Calculated properties

Fe6CoRh (P-4m2) / PBEsol / theoretical band gap 0.00 eV
LiAgHgSnS3Te (P1, triclinic) / r2SCAN / theoretical band gap 0.73 eV
Sn5S2SeTe2 (I4mm), at 2 GPa / r2SCAN (remark: doubtful: the gap is so narrow that the bands may be crossed or inverted) / theoretical band gap 0.09 eV
tetragonal zinc phosphide, -3% biaxial strain in the (001) plane / evGW0@r2SCAN / theoretical band gap 0.81 eV [expt.: unstrained Zn3P2 (P42/nmc): band gap 1.5 eV]